Simulation summary

SiO2 film on the Si(001) substrate in model 2, Si atom (bonded to 4 Si at 2.32 to 2.39 Å; 2.5 Å from the defect's centre; 1.4 Å into the Si from the interface) at an O vacancy with added H (charge 0; spin moment 1 μB; 1.1 Å into the Si from the interface) in a stack; HSE06 ΔSCF (remark: atoms' shifts narrowly missed their lab check; one small model of the interface; the mean of any spin-split line; the passivant doesn't stay bonded at the defect; the frozen core made Si's shifts 12% too large in test molecules); core-level Si 2p binding-energy shift (relative to the mean line inside the Si without the defect) -0.21 eV